A Ru substitutional on Sn (Ru_Sn) in L12 SnNi3 in Pm-3m (substituted fraction x = 1/8) was studied in DFT (LDA), where its density of states within about 0.4 eV of the Fermi level equals 0.864 states/eV per atom, its net spin moment of the cell equals 0.000 μB and its largest spin moment on one atom equals 0.000 μB.